Compound; Space group; System; Functional; Remark; Result
C16H20CoN14S2; P-1; (010)-oriented surface, outermost layer H (out of 3 H), subsurface 2 H (out of H2N2), C (out of CH), C, H (out of CH), 2 N (out of H2N2), 2 H (out of 3 H) and CHN, from the bulk band edges; r2SCAN+rVV10; -; electron affinity 2.51 eV
Ca3InP3; Pnma; In on P's site, site 4c at 0.05 0.25 0.37; HSE06; further charges may be stable; "transition level above valence band (+3/+1) 0.02 eV; transition level below conduction band (+3/+1) 1.66 eV; transition level above valence band (+1/0) 0.36 eV; transition level below conduction band (+1/0) 1.32 eV; transition level above valence band (0/-1) 0.64 eV; transition level below conduction band (0/-1) 1.03 eV"
Cu2MgSnS4; I-42m; (001) surface, ending in half a plane of Cu over 2 S, from the bulk band edges; HSE06; -; ionization energy 5.64 eV
LaYS3; P21/m; -; r²SCAN; -; "energy above hull 0.0 meV/atom; cohesive energy 5.86 eV/atom; density 4.49 g/cm³"
Cd4BeSe5; I-4; V on Cd's site; r2SCAN+rVV10 with HSE06 band edges; -; emission width at 300 K (hole capture at charge 0) 0.36 eV
MgO; Fm-3m; vacancy–B complex (VO–BMg); HSE06; B_Mg–v_O can rearrange into a lower defect; "transition level above valence band (+3/+2) 2.74 eV; transition level below conduction band (+3/+2) 3.80 eV; transition level above valence band (+2/+1) 3.86 eV; transition level below conduction band (+2/+1) 2.68 eV; transition level above valence band (+1/0) 5.32 eV; transition level below conduction band (+1/0) 1.22 eV"
alpha-Al2O3; -; La–Ge complex (LaAl–GeAl); HSE06; "some electrons of Ge_Al–La_Al(-3) may be the host's own; shallow levels aren't counted"; lowest stable charge -3 e
Sr3Ga2P4; C2/c; C on the P site (CP), Wyckoff site 8f, x = 0.16, y = 0.08, z = 0.58; HSE06; -; "transition level above valence band (0/-1) 0.25 eV; transition level below conduction band (0/-1) 1.52 eV"
B19 TiPt; Pmma; (101)-oriented surface, outermost layer Ti, subsurface Pt; r²SCAN; -; work function 3.84 eV
Zn2InTaN4; Pmn21; (110)-oriented surface, outermost layer In, subsurface N, from the bulk band edges; r²SCAN; -; electron affinity 3.26 eV
Mg2OSe; Pmmn; Se on O's site, in the growth that favours it most; r2SCAN with HSE06 band edges; -; "formation energy with Fermi level at valence band top (charge +1) 1.64 eV; formation energy with Fermi level at valence band top (charge 0) 2.15 eV"
InAsO4·H2O; P-1; (010)-oriented surface, outermost layer O, subsurface H; r²SCAN; -; outer atoms move out from slab middle (O) 0.03 Å